DFT results

PBEsol on r2SCAN geometries run on substitutional Hf on the Ta site in amorphous Ta4N5, averaged over the different sites (remark: not checked against measurements; a learned potential made the glass; sites were chosen for an easy hop of the host's atom) finished: binding energy to a neighbouring Ta vacancy (positive if they attract) = 0.13 eV, barrier to hop into a neighbouring Ta vacancy = 0.78 eV, activation energy of the vacancy hop relative to Ta's own (barrier difference less binding) = -0.30 eV
r²SCAN run on substitutional Ti on the Ta site in amorphous Ta4N5, averaged over the different sites (remark: not checked against measurements; a learned potential made the glass; some hops don't start from their lowest state; sites were chosen for an easy hop of the host's atom) finished: binding energy to a neighbouring Ta vacancy (positive if they attract) = -0.19 eV, barrier to hop into a neighbouring Ta vacancy = 0.75 eV, activation energy of the vacancy hop relative to Ta's own (barrier difference less binding) = -0.20 eV
r²SCAN run on Zn on Ta's site in amorphous TaN, mean over sites (remark: not checked against measurements; a learned potential made the glass; some hops differ from the host atom's; only 2 sites gave a value; sites were chosen for an easy hop of the host's atom) finished: binding energy to a neighbouring Ta vacancy (positive if they attract) = -0.04 eV
r²SCAN run on substitutional Na on the Ta site in amorphous TaC, averaged over the different sites (remark: not checked against measurements; a learned potential made the glass; some hops differ from the host atom's; sites were chosen for an easy hop of the host's atom) finished: binding energy to a neighbouring Ta vacancy (positive if they attract) = 0.26 eV
r²SCAN run on Rh on Ta's site in amorphous Ta50C25N25, mean over sites (remark: not checked against measurements; a learned potential made the glass; sites were chosen for an easy hop of the host's atom) finished: binding energy to a neighbouring Ta vacancy (positive if they attract) = -0.61 eV
RPBE on r2SCAN geometries run on Cu on Ta's site in amorphous Ta75Si25, mean over sites (remark: not checked against measurements; a learned potential made the glass; sites were chosen for an easy hop of the host's atom) finished: binding energy to a neighbouring Ta vacancy (positive if they attract) = 0.11 eV, barrier to hop into a neighbouring Ta vacancy = 0.46 eV, activation energy of the vacancy hop relative to Ta's own (barrier difference less binding) = -0.11 eV
PBEsol on r2SCAN geometries run on substitutional Hf on the Ta site in amorphous Ta2N, averaged over the different sites (remark: not checked against measurements; a learned potential made the glass; some hops don't start from their lowest state; sites were chosen for an easy hop of the host's atom) finished: binding energy to a neighbouring Ta vacancy (positive if they attract) = 0.51 eV, barrier to hop into a neighbouring Ta vacancy = 0.64 eV, activation energy of the vacancy hop relative to Ta's own (barrier difference less binding) = -0.63 eV
RPBE on r2SCAN geometries run on substitutional Cu on the Ta site in amorphous Cu50Ta50, averaged over the different sites (remark: not checked against measurements; a learned potential made the glass; only 2 sites gave a value; sites were chosen for an easy hop of the host's atom) finished: binding energy to a neighbouring Ta vacancy (positive if they attract) = -0.15 eV, barrier to hop into a neighbouring Ta vacancy = 0.37 eV
RPBE on r2SCAN geometries run on substitutional Cu on the Ta site in amorphous Ru37Ta37N26, averaged over the different sites (remark: not checked against measurements; a learned potential made the glass; some hops don't start from their lowest state; some hops differ from the host atom's; only 2 sites gave a value; sites were chosen for an easy hop of the host's atom) finished: binding energy to a neighbouring Ta vacancy (positive if they attract) = -0.36 eV, activation energy of the vacancy hop relative to Ta's own (barrier difference less binding) = -0.84 eV
PBEsol on r2SCAN geometries run on substitutional Ti on the Ta site in amorphous Ta50C25N25, averaged over the different sites (remark: not checked against measurements; a learned potential made the glass; sites were chosen for an easy hop of the host's atom) finished: binding energy to a neighbouring Ta vacancy (positive if they attract) = -0.14 eV, barrier to hop into a neighbouring Ta vacancy = 0.83 eV, activation energy of the vacancy hop relative to Ta's own (barrier difference less binding) = -0.35 eV
RPBE on r2SCAN geometries run on substitutional Pt on the Ta site in amorphous Ta2N, averaged over the different sites (remark: not checked against measurements; a learned potential made the glass; some hops differ from the host atom's; only 1 site gave a value; sites were chosen for an easy hop of the host's atom) finished: binding energy to a neighbouring Ta vacancy (positive if they attract) = 0.34 eV, activation energy of the vacancy hop relative to Ta's own (barrier difference less binding) = -0.55 eV
RPBE on r2SCAN geometries run on Rh on Ta's site in amorphous Ta2N, mean over sites (remark: not checked against measurements; a learned potential made the glass; some hops differ from the host atom's; only 1 site gave a value; sites were chosen for an easy hop of the host's atom) finished: binding energy to a neighbouring Ta vacancy (positive if they attract) = 0.04 eV, activation energy of the vacancy hop relative to Ta's own (barrier difference less binding) = -0.15 eV